Simulation summary

crystal	symmetry	case	theory	remark	result
rutile-type TiO$_{2}$ with 1 Al and 1 Ta substituted on the Ti sublattice per 8-formula-unit cell	-	(110) film commensurately strained to a RuO$_{2}$ substrate, minimum-energy configuration among those examined, Cm symmetry	r²SCAN+rVV10	not checked against measurements; for one orientation of the dopants	effective coordination number (ECN) of aluminum 6; largest deviation of Al from its ideal lattice site 0.04 angstrom; mean tantalum–ligand distance 1.983 angstrom; minimum bond length around Ta 1.915 angstrom; effective coordination number (ECN) of tantalum 5.9; largest deviation of Ta from its ideal lattice site 0.07 angstrom
CoCl2(10-14)	-	reaction Co* + 2 Cl* + Hhfac(g) → Co vacancy + CoCl(hfac)(g) + HCl(g) at a top Co atom (originally bonded to 5 Cl), 1.49 nm² cell	HSE06-D3(BJ)//r²SCAN+rVV10	r2SCAN+rVV10 missed its lab check on which materials etch	ΔE$_{overall}$ per atom removed 2.76 eV
SiH3SiH2 adsorbed on Mo(111)	-	-	r²SCAN+rVV10//rev-vdW-DF2	the same calculation in rev-vdW-DF2 missed its lab check; some starts fell apart, so it may be short-lived	reaction energy of formation from gaseous SiH$_{4}$ and gaseous H$_{2}$ -3.29 eV
Cu native-oxide surrogate, Cu$_{2}$O(100) with 5.6 bridging OH per square nanometer	-	TiCl4 adsorbed, supercell area of 1.43 nm²	HSE06-D3(BJ)//r²SCAN+rVV10	not checked against measurements; includes a rearrangement of the surface	energy of molecular adsorption, with negative values meaning bound -1.24 eV
3R-MoS2	R3m	Al on Mo's site	DD-RSH-CAM	this method missed its lab check	most positive stable charge state 0.00 e
the reaction Ru(tmm)* + O* → Ru(CH2C(CH)CH2)* + OH* on Ru(10-15)	-	tmm: trimethylenemethane	RPBE//rev-vdW-DF2	-	activation energy relative to the separately adsorbed reactants 1.99 eV
reaction NH$_{3}$* + I* → NH$_{2}$* + HI* on the Ir(111) surface	-	-	r²SCAN+rVV10//rev-vdW-DF2	not checked against measurements	reaction energy E$_{rxn}$, non-interacting separate adsorbates 2.26 eV
bare RuAl (110) substrate	-	C atom (bonded to 3 C and Ru; one of 3 alike) of intact adsorbed (2,4-dimethylpentadienyl)(ethylcyclopentadienyl)ruthenium, surface coverage 1.00 nm⁻²	r²SCAN ΔSCF on r²SCAN+rVV10 geometries	not checked against measurements; partly dissociated, with a bond stretched by over 18%	core-level C 1s binding-energy shift (relative to C bonded to 3 C and Ru in gaseous Ru(EtCp)(dmpd), 1.43, 1.43, 1.50 and 2.15 Å from its heavy neighbours, after adding the adsorbate-free surface's work function) -1.11 eV; initial-state part of the C 1s shift (relative to C bonded to 3 C and Ru in gaseous Ru(EtCp)(dmpd), 1.43, 1.43, 1.50 and 2.15 Å from its heavy neighbours, after adding the adsorbate-free surface's work function) 1.21 eV; final-state (screening) part of the C 1s shift (relative to C bonded to 3 C and Ru in gaseous Ru(EtCp)(dmpd), 1.43, 1.43, 1.50 and 2.15 Å from its heavy neighbours, after adding the adsorbate-free surface's work function) -2.32 eV
alpha-cristobalite SiO$_{2}$ (101) surface, single silanol coverage 4.9 /nm²	-	reaction O-SiMe3* + O3 → O-SiMe2(OOOMe)* (oxidant's insertion; following O-H* + SiMe3(NMe2) → O-SiMe3* + HNMe2; the grafted Si is bonded to one O of the surface), surface supercell of 1.63 nm²	transition-state theory on HSE06-D3(BJ)//r²SCAN+rVV10	not checked against measurements; one determinant describes ozone poorly	log10 of the rate constant in s⁻¹ from the adsorbed state at 300 °C -0.1; log10 of the rate constant in s⁻¹ from the adsorbed state at 400 °C 1.6
Mn on the Ni site at the (110) twin boundary in MnP-type NiSi	-	solute swapped for a Ni atom 2.9 Å from the plane of the boundary, one per 0.68 nm² of boundary area	r²SCAN	not checked against measurements	segregation energy from substitutional solution in the NiSi bulk (negative when the solute is bound) -0.06 eV
gaseous CrBr⁺	-	cation of: chromium monobromide	ωB97M-V//ωB97X-D3(BJ)	-	spin degeneracy of the electronic ground state 5
free-standing (0001)-cut membrane of corundum-structured Al$_{2}$O$_{3}$ (R-3c) comprising 8 cationic layers	-	HF adsorbed on both surfaces at 2 per 20 Å² each, indexed to lattice parameters 4.8, 4.8 and 13.0 Å	r²SCAN+rVV10	not checked against measurements; sensitive to the arrangement of H	expansion (+) or contraction (−) of the 1–2 cation layer spacing relative to bulk (numbering starts at the face with the higher vacuum level) -4.6 %; expansion (+) or contraction (−) of the 2–3 cation layer spacing relative to bulk (numbering starts at the face with the higher vacuum level) 3.1 %; expansion (+) or contraction (−) of the 3–4 cation layer spacing relative to bulk (numbering starts at the face with the higher vacuum level) -0.3 %; expansion (+) or contraction (−) of the 4–5 cation layer spacing relative to bulk (numbering starts at the face with the higher vacuum level) -0.1 %; expansion (+) or contraction (−) of the 5–6 cation layer spacing relative to bulk (numbering starts at the face with the higher vacuum level) -0.3 %; expansion (+) or contraction (−) of the 6–7 cation layer spacing relative to bulk (numbering starts at the face with the higher vacuum level) 3.1 %
an interstitial O2 molecule in amorphous In-Ga-Zn oxide (In:Ga:Zn = 2:1:2)	-	at a site beside a void where it rests at charge 0 as a triplet O2 molecule, with O bonded to no metal, and O bonded to Zn at 2.44 Å, Fermi level at the conduction band minimum, against O2 gas	HSE	a learned potential made the glass; not checked against measurements, and a related check on crystals missed; without dispersion; one site in one model; includes a lasting rearrangement of the glass	E^f (q = -1) 0.38 eV; E^f (q = -2) 0.20 eV
aqueous-phase C$_{4}$H$_{5}$NO$_{4}$²⁻	-	singlet; ligand, in any protonation state: iminodiacetate	ωB97M-V/SMD//B3LYP-D4 with no outer waters	-	IAO charge on the most negative donor atom -0.79 e; IAO charge on the most positive H 0.285 e
gas-phase dissociative ionization e⁻ + AlH3(NEtMe2) → AlH2(NEtMe2)⁺ + H + 2 e⁻	-	-	PBE0-D3(BJ)//ωB97X-D3(BJ)	not checked against measurements	thermochemical onset at 0 K 8.66 eV
gas-phase reaction ZrCl3(SMe) → ZrCl3 + SMe	-	-	ωB97M(2)//PBE0-D3(BJ)	not checked against measurements	reaction enthalpy for bond cleavage at 298 K 346.4 kJ mol⁻¹